Computed values

LiTaO2 in P63/mmc by HSE → ΔE$_f$ -2.50 eV per atom
Fe2PdNi9 in P4/mmm by MACE-MPA-0 (machine-learned potential) → ΔE$_f$ -0.05 eV per atom
monoclinic Cu$_{11}$Co in C2/m by r2SCAN+rVV10 → ΔE$_f$ 0.04 eV per atom
rhombohedral CrHf$_3$N$_4$ in R$\bar{3}$m by GGA-PBEsol → ΔE$_f$ -1.62 eV per atom
L12 Pt$_3$Ge in Pm$\bar{3}$m by SevenNet-l3i5 (machine-learned potential) → ΔE$_f$ -0.27 eV per atom
rhombohedral Pt$_2$Se$_3$ in R$\bar{3}$m by r2SCAN+rVV10 → ΔE$_f$ -0.41 eV per atom
Rb2InBiCl6 in Fm-3m by WC → ΔE$_f$ -1.38 eV per atom
LaCoNiGa5 in C2/m by SevenNet-0 (machine-learned potential) → ΔE$_f$ -0.50 eV per atom